First-principles data

compound  case  theory  remark  isotropic ¹³⁹La hyperfine coupling a [MHz]  axial ¹³⁹La hyperfine coupling b (A∥ = a + 2b) [MHz]
hexagonal La₂O₃  Co dopant on a La site, charge -1, spin 3/2, about C3v symmetry, nucleus: La with 7 O at 2.37 to 2.84 Å, 3.92 Å from the atom with the most spin, mean of 6 alike  PBEsol on HSE06 geometries  hardly checked against measurements for such a metal; the isotropic part lacks core polarization  4.88  0.69